Computed values

Calculations on Au5Sb [P-62m] with r2SCAN yield a lightness (L*) of 87, a color coordinate a* of 1, a CIE b* of 8 and a CIELAB chroma C* of 8.
With r2SCAN, we obtain for Hf2Cu2Al3 [Cmcm, no. 63] a lightness (L*) of 80, a color coordinate a* of 0.00, a CIE b* of 4 and a CIELAB chroma C* of 4.
Calculations on HfTa4B6 [Cmmm, no. 65] with r2SCAN yield a lightness (L*) of 77, a color coordinate a* of 1, a CIE b* of 6 and a CIELAB chroma C* of 6.
With r2SCAN, we obtain for Ca2Cu7Zn [P-4m2, no. 115] a lightness (L*) of 87, a color coordinate a* of 3, a CIE b* of 11 and a CIELAB chroma C* of 11.